First-principles data

1. Ti₃Nb₂Cu₅ (P3m1): PBEsol calculated E_gap 0.00 eV
2. Cd₂STe (P3m1): B3LYP calculated E_gap 1.11 eV
3. CaSrHfTiO₆ (Pmm2): LDA+U calculated E_gap 3.04 eV
4. BaZnO₂ (P3₁21): HSE06 calculated E_gap 3.98 eV
5. Rb₂K₃Cl₅ (C2/m), +2% biaxial strain in the (001) plane: PBEsol calculated E_gap 4.85 eV
6. Pb₂C (Imma): PBE calculated E_gap 0.00 eV
7. R8 Sn: PBEsol+D3(BJ) calculated E_gap 0.00 eV [measured: Sn (α, Fd-3m): band gap = 0.0 eV (300 K)]
8. Ga3Al2P5 (I-4m2), on the lattice of Ga3Al2As5: PBE calculated E_gap 1.08 eV